DFT results

[LAK + Boltzmann transport with a constant mean free path] Cr3Si-type Mo3Si, r2SCAN structure (remark: not checked against measurements): three-axis average of the transverse orbital MR at a field-mean free path product of 100 T nm = 1.9 %, three-axis average of the transverse orbital MR at a field-mean free path product of 1000 T nm = 36 %, longitudinal Lorentz-force magnetoresistance Δρ/ρ_0 (three-axis mean, B × mean free path = 100 T nm) = 0.27 %, longitudinal Lorentz-force magnetoresistance Δρ/ρ_0 (three-axis mean, B × mean free path = 1000 T nm) = 2.8 %